First-principles data

compound	symmetry	system	functional	remark	result
monoclinic hafnium oxide	-	complex of a magnesium-for-hafnium substitution and a tantalum-for-hafnium substitution, charge -2, spin 1/2, about C1 symmetry, nucleus: O with 1 Hf at 1.97 Å, 1 Ta at 1.99 Å and 1 Mg at 2.15 Å, 1.99 Å from the atom with the most spin	r2SCAN on HSE06 geometries	in a test radical the isotropic part was over 25% off the all-electron value	isotropic ¹⁷O HFCC 1.25 MHz; electron–nuclear dipolar coupling constant T for ¹⁷O (A∥ = A_iso + 2T) -3.22 MHz
alpha-alumina	-	iridium-for-aluminum substitution, charge +3, spin 3/2, about C3 symmetry, nucleus: O with 3 Al at 1.92 to 2.15 Å and 1 Ir at 1.94 Å, 1.94 Å from the atom with the most spin, mean of 3 alike	HSE06	-	isotropic ¹⁷O HFCC -2.41 MHz; electron–nuclear dipolar coupling constant T for ¹⁷O (A∥ = A_iso + 2T) -3.77 MHz; C_Q(¹⁷O) -4.68 MHz; asymmetry parameter of the electric-field-gradient (EFG) tensor 0.58; Voronoi spin population of the atom 0.099 electrons; atomic s spin population ρ_s (PAW sphere) 0.001 electrons
monoclinic zirconia	-	complex of a germanium-for-zirconium substitution and a strontium-for-zirconium substitution, charge -1, spin 1/2, about C1 symmetry, nucleus: O with 1 O at 2.12 Å and 3 Zr at 2.13 to 2.16 Å, with the most spin	PBEsol on HSE06 geometries	this charge is never the stable one	isotropic ¹⁷O HFCC -49.5 MHz; electron–nuclear dipolar coupling constant T for ¹⁷O (A∥ = A_iso + 2T) -72.5 MHz; C_Q(¹⁷O) -6.15 MHz; Voronoi spin population of the atom 0.458 electrons
HZO	Pc	cobalt-for-hafnium substitution, polar orthorhombic phase, Hf and Zr in alternate (001) planes, charge -1, spin 2, about C1 symmetry, nucleus: O with 1 Co at 2.01 Å, 1 Hf at 2.02 Å and 1 Zr at 2.13 Å, 2.01 Å from the atom with the most spin	HSE06	-	isotropic ¹⁷O HFCC -15.0 MHz; electron–nuclear dipolar coupling constant T for ¹⁷O (A∥ = A_iso + 2T) -4.12 MHz; C_Q(¹⁷O) -2.18 MHz; asymmetry parameter of the electric-field-gradient (EFG) tensor 0.78; Voronoi spin population of the atom 0.120 electrons; atomic s spin population ρ_s (PAW sphere) 0.008 electrons